According to DD-r2SCAN, Bi(Si)–C(Si) in diamond cubic silicon in Fd-3m (net spin 1 μB at charge 0 and 0 μB at charge -1) (remark: such barriers missed their lab check, and real ones can be far lower) has a Marcus capture barrier (electron capture at charge 0) of 0.00 eV and a Marcus capture barrier (hole capture at charge -1) of 1.39 eV.